DFT results

beta-silicon nitride, N vacancy adjacent to Ge at the Si position by r2SCAN -> binding energy Eb (energy released on pairing) for (Ge(Si)–V(N))³⁺ formed from Ge(Si)⁰ + V(N)³⁺ 0.25 eV, binding energy Eb (energy released on pairing) for (Ge(Si)–V(N))¹⁺ formed from Ge(Si)⁰ + V(N)¹⁺ 0.96 eV, binding energy Eb (energy released on pairing) for (Ge(Si)–V(N))⁰ formed from Ge(Si)⁰ + V(N)⁰ 1.23 eV, binding energy Eb (energy released on pairing) for (Ge(Si)–V(N))¹⁻ formed from Ge(Si)⁰ + V(N)¹⁻ 1.29 eV, binding energy Eb (energy released on pairing) for (Ge(Si)–V(N))²⁻ formed from Ge(Si)⁰ + V(N)²⁻ 1.58 eV, binding energy Eb (energy released on pairing) for (Ge(Si)–V(N))³⁻ formed from Ge(Si)²⁻ + V(N)¹⁻ 1.21 eV
BaSnSiSe4 [P21/m], (100) surface, ending in 2 Se over Si, from the bulk band edges by HSE06 -> valence band maximum below the vacuum level 5.7 eV
PtS (platinum(II) sulfide) [P42/mmc, No. 131] by r2SCAN -> E_coh with spin-orbit coupling 4.56 eV atom⁻¹; vs experiment: cohesive energy 4.77 eV per atom (heats of formation)
M'-LuTaO4 [P2/c], interstitial Ta by HSE06 -> transition level (5+/4+) above Ev 3.04 eV, transition level (5+/4+) below Ec 2.71 eV, transition level (4+/3+) above Ev 3.10 eV, transition level (4+/3+) below Ec 2.65 eV, triple donor level (3+/2+) above Ev 3.62 eV, triple donor level (3+/2+) below Ec 2.13 eV
IrIn3 [P42/mnm], (100) surface, ending in 2 In over IrIn2 and, on the other side, ending in IrIn2 over IrIn2 by r2SCAN -> mean surface excess energy per unit area 0.88 J/m², directionally averaged mean tensile surface stress f 1.7 N/m
beta-gallium oxide, Sn at the Ga position adjacent to Fe at the Ga position by HSE06 -> donor level (1+/0) above Ev 3.36 eV, donor level (1+/0) below Ec 0.82 eV
BaSb2F12 [P-1], Si on Sb's site by r2SCAN+rVV10 with HSE06 band edges (remark: further charges may be stable) -> number of unpaired electrons in the 0 charge state 1, number of unpaired electrons in the -1 charge state 0.00
(001)-oriented Mg2CdZn2Te5 surface [I-4m2, No. 119], terminated by a half layer of Cd, with Te beneath by r2SCAN+rVV10 -> surface energy γ 0.5 J/m²
Ti(CO3)2 (titanium(IV) carbonate) [P21/c, No. 14], (001)-oriented surface, terminated by a half layer of O, with Ti beneath, from the bulk band edges by HSE06 -> valence band maximum below the vacuum level 9.9 eV
(112)-oriented Ti2Pt2GaBi surface [I-42d, No. 122], GaBi-terminated, with Pt beneath, from the bulk band edges by HSE06 -> electron affinity χ 3.8 eV
(100)-oriented scandium aluminate perovskite surface [Pnma, No. 62], terminated by 2 O, with Sc beneath by r2SCAN -> surface energy γ 1.8 J/m²
3C-silicon carbide, migration of the In interstitial, +3 charge state by r2SCAN -> Em (3D) 3.60 eV
GaF3 (gallium fluoride) [R-3c, No. 167], Sn at the Ga position by r2SCAN with HSE06 band edges -> number of unpaired electrons in the +1 charge state 0.00, number of unpaired electrons in the 0 charge state 1, number of unpaired electrons in the -1 charge state 0.00
CrSb3S8 [R-3m, No. 166] by r2SCAN+rVV10 -> computed monolayer energy gap 0.00 eV
ferroelectric LiNbO3 [R3c], interstitial H by r2SCAN with HSE06 band edges -> emission FWHM at 300 K for hole capture in charge state 0 0.60 eV
monoclinic HfO2 [P21/c], In on Hf's site next to Si on Hf's site by PBE0 (remark: some electrons of In_Hf–Si_Hf(-3) may be the host's own; some electrons of Si_Hf(-2) may be the host's own) -> binding energy Eb (energy released on pairing) for (In(Hf)–Si(Hf))³⁻ formed from In(Hf)¹⁻ + Si(Hf)²⁻ -0.15 eV
Sr3ZnPtO6 [R-3c], (01-12) surface, ending in O over Sr, from the bulk band edges by r2SCAN -> valence band maximum below the vacuum level 5.0 eV
(001)-oriented Ag(NH3)Br surface [P21/m, No. 11], H-terminated, with 2 H beneath by r2SCAN+rVV10 -> out-of-plane displacement of outer hydrogen atoms (positive away from the slab centre) 0.00 Å
chalcopyrite CuBSe2, Si at the B position, optimal growth conditions for forming the defect by r2SCAN with HSE06 band edges -> E_form (EF at midgap) 1.75 eV
(100)-oriented YSbF8 surface [P21/m, No. 11], F-terminated, with a half layer of F and Sb beneath, from the bulk band edges by HSE06 -> valence band maximum below the vacuum level 11.2 eV
LuV0.5Rh0.5O3 [Pnma, No. 62], disordered solid solution by r2SCAN+U -> mixing enthalpy ΔH_mix 0.4 meV atom⁻¹, Ω (regular solution model) 0.009 eV per shared site, net spin magnetic moment per atom 0.20 μ_B/atom, ρ 9.06 g/cc, departure of the cell volume from Vegard's law (positive if larger) -0.1 %
Ge(TeO3)2 [P21/c, No. 14], Sb at the Ge position by HSE06 -> transition level (1+/1−) above Ev 4.01 eV, transition level (1+/1−) below Ec 1.37 eV
α-alumina [R-3c, No. 167], F at the O position adjacent to Cl at the O position by HSE06 (remark: the host may rearrange around Cl_O(-1)) -> binding energy Eb (energy released on pairing) for n-type limit, EF = Ec 1.65 eV
Ba2MgBi2 [Cmc21, No. 36], antisite Ba on the Mg sublattice, optimal growth conditions for forming the defect by r2SCAN+rVV10 with HSE06 band edges -> E_form (EF at midgap) 1.09 eV